DFT results

| Crystal | Symmetry | Functional | ρ_calc [g/cc] | Energy relative to competing phases [meV per atom] | Atomisation energy per atom [eV per atom] | N(EF) [per eV per atom] |
|---|---|---|---|---|---|---|
| B₂CLu | Pbam, orthorhombic | PBE | 8.53 | -18 | 6.67 | 0.20 |